Calculated properties

We ran r2SCAN+rVV10 on orthorhombic C$_{12}$H$_{12}$GdNaO$_{12}$ [C222$_{1}$, no. 20] and found that its electron occupation of the 2p subshell per carbon atom is 2.4, its normalized first moment of the occupied C 2p projected density of states about the VBM is -4.93 eV, its electron occupation of the 2p subshell per oxygen atom is 4.8 and its normalized first moment of the occupied O 2p projected density of states about the VBM is -3.42 eV.

We ran r2SCAN meta-GGA on Nd2Ti3O8Cl2 [Pbcn] and found that its electron occupation of the 5d subshell per neodymium atom is 1.2, its normalized first moment of the occupied Nd 5d projected density of states about the VBM is -2.40 eV, its electron occupation of the 3d subshell per titanium atom is 2.0, its normalized first moment of the occupied Ti 3d projected density of states about the VBM is -2.87 eV, its electron occupation of the 2p subshell per oxygen atom is 4.9 and its normalized first moment of the occupied O 2p projected density of states about the VBM is -2.04 eV.

When hexagonal NiFeTe$_{3}$ [P$\bar{6}$c2, no. 188] is calculated with r2SCAN meta-GGA, the electron occupation of the 5p subshell per tellurium atom is 4.3 and the barycentre of the filled part of the Te 5p band referenced to the Fermi energy is -3.56 eV.

We ran r2SCAN meta-GGA on orthorhombic TiIrSn [Pnma, no. 62] and found that its electron occupation of the 3d subshell per titanium atom is 2.9, its barycentre of the filled part of the Ti 3d band referenced to the Fermi energy is -2.16 eV, its electron occupation of the 5d subshell per iridium atom is 8.1, its barycentre of the filled part of the Ir 5d band referenced to the Fermi energy is -3.35 eV, its electron occupation of the 5s subshell per tin atom is 1.4 and its barycentre of the filled part of the Sn 5s band referenced to the Fermi energy is -8.54 eV.

We ran r2SCAN meta-GGA on rhombohedral ordered Sr$_{0.25}$Ca$_{0.75}$Pt$_{2}$ [R3m, no. 160] and found that its electron occupation of the 5d subshell per platinum atom is 9.2 and its barycentre of the filled part of the Pt 5d band referenced to the Fermi energy is -3.37 eV.

We ran r2SCAN+U on monoclinic BiCoSnO$_{5}$ [C2/c, no. 15] and found that its electron occupation of the 6s subshell per bismuth atom is 1.9, its normalized first moment of the occupied Bi 6s projected density of states about the VBM is -8.76 eV, its electron occupation of the 6p subshell per bismuth atom is 1.2, its normalized first moment of the occupied Bi 6p projected density of states about the VBM is -3.76 eV, its electron occupation of the 3d subshell per cobalt atom is 6.8 and its normalized first moment of the occupied Co 3d projected density of states about the VBM is -4.41 eV.

We ran r2SCAN meta-GGA on cubic FeNiRhCu [F$\bar{4}$3m, no. 216] and found that its electron occupation of the 3d subshell per copper atom is 9.7 and its barycentre of the filled part of the Cu 3d band referenced to the Fermi energy is -2.53 eV.

When YNi3ZnB [P6/mmm] is calculated with r2SCAN meta-GGA, the electron occupation of the 2p subshell per boron atom is 2.8 and the barycentre of the filled part of the B 2p band referenced to the Fermi energy is -4.46 eV.